r2SCAN+rVV10 run on YbCoIn5 (space group P4/mmm), neutral cobalt self-interstitial, calculated in a cell of 28 atoms (remark: doubtful) finished: net spin moment of the cell = 2.196 μB